First-principles data

An O atom (bonded to 3 Ga; 2.91 Å from the defect) at an O vacancy (charge +2; the missing O was bonded to 3 Ga and 1 Zn; nearest metals Zn at 2.3 Å, Ga at 2.4 Å, Ga at 2.5 Å, Ga at 2.6 Å and Ga at 3.2 Å) in amorphous ternary oxide containing gallium and zinc in a mole ratio of 5 to 1 was studied in HSE06 on r2SCAN geometries (remark: such values missed their lab check; a learned potential made the glass; includes a lasting rearrangement of the glass), where its ¹⁷O C_Q equals 4.30 MHz.
the first intermediate in the aqueous cleavage of the Si-Si bond of SiH3-SiH3 (a cluster model of silicon) by HF2⁻ (4 further explicit waters, etchant at 1 mol/L, associative path; at this point: adduct) was studied in ωB97M-V/SMD//B3LYP-D4, where its WBI of the Si–Si bond to the leaving group equals 0.86, its IAO charge on the central Si atom equals 0.63 e, its leaving Si atom charge (IAO) equals 0.22 e and its bond order (Wiberg) of the new Si–F linkage equals 0.27.
the dissociation of adsorbed cyclo[CH$_2$CH$_2$CHCHCH] into adsorbed cyclopentadiene and H on the Al-terminated (100) surface of NiAl was studied in harmonic transition-state theory on optB88-vdW//rev-vdW-DF2 (remark: the same calculation in rev-vdW-DF2 missed its lab check on barriers; the barrier may be too low, as DFT didn't follow the whole path), where its log10(k$_1$/s⁻¹), forward step, T = 200 °C equals 5.5, its log10(k$_1$/s⁻¹), forward step, T = 300 °C equals 6.9, its log10(k$_1$/s⁻¹), forward step, T = 400 °C equals 7.9 and its log10 of the site-normalized backward rate constant in s⁻¹ at unit coverages, 300 °C equals 1.8.
Within r2SCAN on HSE06 geometries, a lanthanum–lanthanum defect pair (LaAl–LaAl) in alpha-Al$_2$O$_3$ (charge -1, spin 1/2, about C1 symmetry, nucleus: O with 3 Al at 1.81 to 2.01 Å and 1 La at 2.45 Å, 2.45 Å from the atom with the most spin) (remark: in a test radical the isotropic part was over 25% off the all-electron value) is found to have an a$_{iso}$(¹⁷O) of -57.0 MHz and a ¹⁷O anisotropic HFCC A$_{aniso}$ (A∥ = A$_{iso}$ + 2A_aniso) of -3.30 MHz.
Cl trapped at a vacancy of Nb in NbB2 (P6/mmm) (Cl next to 10 B and 2 Nb, including the vacancy's formation, Cl taken from Cl2 gas, removed Nb referred to the pure element) was studied in DFT-r2SCAN (remark: not checked against measurements; the real crystal is probably full of vacancies, unlike this ideal one), where its E$_{sol}$ (no ZPE) equals 7.58 eV and its solution energy E$_{sol}$ including zero-point energy equals 7.61 eV.
In at the Σ27 (115)[1-10] symmetric tilt grain boundary in fcc Cu (substituting on the most compressed Cu site, one solute atom per 1.00 nm²) was studied in DFT-r2SCAN (remark: this method missed its lab check), where its energy change on moving the solute from a substitutional site in bulk Cu to the segregation site equals 0.30 eV.
Within binary-encounter-Bethe (BEB) theory on G0W0 levels//ωB97X-D3(BJ), gaseous Zr(NH2)(NMe2)2 (name: amidobis(dimethylamido)zirconium) (remark: not checked against measurements) is found to have a total cross section for ionization by electron impact at 50 eV of 25.7 Å², a total cross section for ionization by electron impact at 70 eV of 26.7 Å², a total cross section for ionization by electron impact at 100 eV of 25.7 Å², a total cross section for ionization by electron impact at 200 eV of 20.2 Å², a total cross section for ionization by electron impact at 500 eV of 11.8 Å² and a total cross section for ionization by electron impact at 1000 eV of 7.10 Å².
Within DFT-r2SCAN, a Ga atom (with a share of the trapped electrons; neighbours O at 1.87, 1.90 and 1.93 Å; nearest metal Zn at 2.69 Å; 1.65 Å from the defect) at an O vacancy (charge 0; the missing O was bonded to 1 In, 1 Ga and 1 Zn; nearest metals Ga at 1.7 Å, Zn at 1.7 Å, In at 2.2 Å, In at 3.0 Å and Zn at 3.3 Å) in amorphous In-Ga-Zn-O (In:Ga:Zn = 2:1:3) (remark: such values missed their lab check; a learned potential made the glass) is found to have a ⁷¹Ga quadrupolar coupling constant C_Q of -16.1 MHz and an EFG asymmetry parameter η of 0.86.
Within binary-encounter-Bethe (BEB) theory on G0W0 levels//ωB97X-D3(BJ), gaseous AlF(NH2) (name: amidofluoroaluminium) (remark: this method missed its lab check) is found to have a peak total electron-impact ionisation cross-section of 6.79 Å².
the Al(CH$_3$CH(CH$_2$)CH$_3$)3F* → Al(CH$_3$CH(CH$_2$)CH$_3$)3* + F* step on Al-terminated ZrAl$_3$(110) in the D0₂₃ (tI16) structure was studied in optB88-vdW//rev-vdW-DF2 (remark: the same calculation in rev-vdW-DF2 missed its lab check; only an estimate, as no saddle converged; a reactant or product has no intact minimum), where its intrinsic activation energy of the surface step, from the adsorbed reactant equals 0.81 eV.
The reaction O-AlMe(OiPr)* + H2O → O-Al(OH)(OiPr)* + CH4 (co-reactant's ligand exchange; following O-H* + AlMe2(OiPr) → O-AlMe(OiPr)* + CH4; the grafted Al is bonded to one O and one OH of the surface) on amorphous Ta$_2$O$_5$ surface with an OH density of 4.7 nm⁻² (1.27 nm² cell) was studied in rev-vdW-DF2//r2SCAN+rVV10 (remark: not checked against measurements; one patch of a glass that a learned potential made), where its adsorption energy before reaction (negative if bound) equals -0.70 eV, its reaction energy after desorption of the gaseous product, relative to the separated reactants equals -1.27 eV, its reaction energy for the lowest-energy site found, between separated reactants and separated products equals -1.37 eV, its energy of reaction from isolated reactants to adsorbed products, before any product desorbs equals -1.47 eV and its ΔE$_{des}$ of the gaseous product equals 0.20 eV.
Within r2SCAN on r2SCAN+rVV10 geometries, a C atom (bonded to H, 2 C and Zr; one of 5 alike) of intact adsorbed ZrCp(NMe2)3 on bare NiSi(010), in the setting Pnma, whose b is the shortest axis (coverage 0.44 per nm²) (remark: the thin slab distorts; the surface is metastable, as it has a lower form; partly dissociated, with a bond stretched by over 18%; a charge-transfer final state, so the main line may lie higher) is found to have a C Bader charge (core-hole state, incl. hole charge) of -1.30 e and an extra electrons in the adsorbate's Bader volumes with the core hole relative to the ground state (overestimate of charge transfer) of 0.65.